Simulation summary

Task: estimate the r2SCAN+rVV10 result for a top Sn atom (originally bonded to 5 O and 1 F) carrying 1 tfac (the surface has 1 F fewer; tfac = trifluoroacetylacetonate) on SnO2(110) (rutile, fluorinated, F coverage 9.3 nm⁻²) (1.29 nm² supercell) (remark: sensitive to the slab's thickness).
Answer: Bader charge of the Sn atom 2.64 e, total Bader charge of the ligands -0.57 e, outward displacement of the Sn atom -0.05 Å, length of the Sn atom's shortest bond to the surface 2.05 Å and number of the Sn atom's remaining bonds to the surface 5